{"compound": "NiV4Ta", "space_group": "Cmmm", "method": "PET-OMat-S (machine-learned potential)", "bulk elastic modulus [GPa]": 181}